| crystal | symmetry | method | result |
|---|---|---|---|
| intermetallic Ba4IrGa | C2/c, No. 15 | r2SCAN | N_5d(EF) of Ba in states/(eV·Ba atom) 0.31; N_5d(EF) of Ir in states/(eV·Ir atom) 0.13; N_4s(EF) of Ga in states/(eV·Ga atom) 0.009; N_4p(EF) of Ga in states/(eV·Ga atom) 0.56 |
| IrAu3Zn6 | P21/m | r2SCAN | N_5d(EF) of Ir in states/(eV·Ir atom) 0.42; N_5d(EF) of Au in states/(eV·Au atom) 0.056; N_3d(EF) of Zn in states/(eV·Zn atom) 0.007 |
| intermetallic Sr3Au4Ga4 | Immm, No. 71 | r2SCAN | N_4d(EF) of Sr in states/(eV·Sr atom) 0.51; N_5d(EF) of Au in states/(eV·Au atom) 0.096; N_4s(EF) of Ga in states/(eV·Ga atom) 0.063; N_4p(EF) of Ga in states/(eV·Ga atom) 0.68 |
| Ta2Nb4Si5 (tantalum niobium silicide) | Ibam, No. 72 | r2SCAN | N_5d(EF) of Ta in states/(eV·Ta atom) 0.45; N_4d(EF) of Nb in states/(eV·Nb atom) 0.83; N_3p(EF) of Si in states/(eV·Si atom) 0.095 |
| intermetallic LaMg11Al | C2/m, No. 12 | r2SCAN | N_5d(EF) of La in states/(eV·La atom) 1.08; N_4f(EF) of La in states/(eV·La atom) 0.096; N_3p(EF) of Al in states/(eV·Al atom) 0.42 |
| Sr2Cu12Zn5 | R-3m | r2SCAN | N_4d(EF) of Sr in states/(eV·Sr atom) 0.69; N_3d(EF) of Cu in states/(eV·Cu atom) 0.095; N_3d(EF) of Zn in states/(eV·Zn atom) 0.010 |
| Pt2SnSb (platinum tin antimonide) | P-6m2, No. 187 | r2SCAN | N_5d(EF) of Pt in states/(eV·Pt atom) 0.26; N_5s(EF) of Sn in states/(eV·Sn atom) 0.079; N_5p(EF) of Sn in states/(eV·Sn atom) 0.28; N_5s(EF) of Sb in states/(eV·Sb atom) 0.041; N_5p(EF) of Sb in states/(eV·Sb atom) 0.40 |
| NaCu2CoF6 | P1 | r2SCAN+U | N_3d(EF) of Cu in states/(eV·Cu atom) 1.10; N_3d(EF) of Co in states/(eV·Co atom) 0.016; N_2p(EF) of F in states/(eV·F atom) 0.064 |
| intermetallic Pr5Rh4Sn10 | P4/mbm, No. 127 | r2SCAN | N_5d(EF) of Pr in states/(eV·Pr atom) 0.63; N_4d(EF) of Rh in states/(eV·Rh atom) 0.49; N_5s(EF) of Sn in states/(eV·Sn atom) 0.038; N_5p(EF) of Sn in states/(eV·Sn atom) 0.28 |
| Tl2Mn2SbSe6 | C2/m, No. 12 | r2SCAN+rVV10 | N_6s(EF) of Tl in states/(eV·Tl atom) 0.065; N_6p(EF) of Tl in states/(eV·Tl atom) 0.13; N_3d(EF) of Mn in states/(eV·Mn atom) 0.42; N_5s(EF) of Sb in states/(eV·Sb atom) 0.10; N_5p(EF) of Sb in states/(eV·Sb atom) 0.054; N_4p(EF) of Se in states/(eV·Se atom) 0.43 |
| Mn2Fe | Cmcm | r2SCAN | N_3d(EF) of Mn in states/(eV·Mn atom) 0.34; N_3d(EF) of Fe in states/(eV·Fe atom) 0.37 |
| intermetallic Sr2Au3Ga4Sn | P-4m2, No. 115 | r2SCAN | N_4d(EF) of Sr in states/(eV·Sr atom) 0.40; N_5d(EF) of Au in states/(eV·Au atom) 0.089; N_4s(EF) of Ga in states/(eV·Ga atom) 0.055; N_4p(EF) of Ga in states/(eV·Ga atom) 0.42; N_5s(EF) of Sn in states/(eV·Sn atom) 0.058; N_5p(EF) of Sn in states/(eV·Sn atom) 0.24 |
| intermetallic DyMgAg | P-62m, No. 189 | r2SCAN | N_5d(EF) of Dy in states/(eV·Dy atom) 1.34; N_4d(EF) of Ag in states/(eV·Ag atom) 0.051 |
| BaCrN2 (barium chromium nitride) | Cmce, No. 64 | r2SCAN | N_5d(EF) of Ba in states/(eV·Ba atom) 0.067; N_3d(EF) of Cr in states/(eV·Cr atom) 0.48; N_2p(EF) of N in states/(eV·N atom) 0.082 |
| UAs2 | P4/nmm | r2SCAN | N_6d(EF) of U in states/(eV·U atom) 0.10; N_5f(EF) of U in states/(eV·U atom) 0.91; N_4s(EF) of As in states/(eV·As atom) 0.017; N_4p(EF) of As in states/(eV·As atom) 0.15 |
| Y3PdAg2In3 | P-62m | r2SCAN | N_4d(EF) of Y in states/(eV·Y atom) 0.74; N_4d(EF) of Pd in states/(eV·Pd atom) 0.14; N_4d(EF) of Ag in states/(eV·Ag atom) 0.048; N_5s(EF) of In in states/(eV·In atom) 0.028; N_5p(EF) of In in states/(eV·In atom) 0.40 |